DFT results

Fe3Sb [P63/mmc] by r²SCAN → magnetic moment per atom 2.04 μ_B/atom
InTlCo4Ti2 [R-3m], double counting: fixed, kelvin: 600 by PBEsol+DMFT at 600 K with a fixed double counting → magnetic-ion character at the poorer band edge in DMFT, set to 0 if gapless or if a wide band determines the gap 0.0 %